r²SCAN gives orthorhombic Sc₅Zn₂Ga₅ (No. 71) an electronic density of states at the Fermi level N(E_F) of 0.39 per eV per atom.